Calculated properties

We ran r2SCAN+rVV10 on perovskite BaTiO3 with 6 Ca for Ba in 8 formula units (one quasi-random cell, stress-free) (remark: not checked against measurements; the perovskite cell's tilts and polarity may come from its cation order) and found that its E − 0.25 E(perovskite BaTiO3) − 0.75 E(perovskite CaTiO3) is 122.7 meV per formula unit.